1. ordered Sn0.5Ge0.5 in P3m1, -1% biaxial strain in the (0001) plane: DFT (PBEsol) cell volume per atom 28.2 Å³ per atom
2. K5RbS6 in Amm2, -4.5% biaxial strain in the (100) plane, other dimensions held: DFT (PBE) nearest-neighbor distance averaged over all atoms 2.634 Å, shortest bond length from K to its first coordination sphere 3.065 Å, longest K bond length in the first coordination shell 3.235 Å
3. PtHg2 in P4/mmm, +3% uniaxial strain along [110], other dimensions held: DFT (PBEsol) (remark: without LO-TO splitting) highest Γ-point phonon frequency 156 cm⁻¹
4. ZnO: GW (G₀W₀@PBE) calculated E_gap 2.02 eV [expt.: band gap 3.37 eV (300 K)]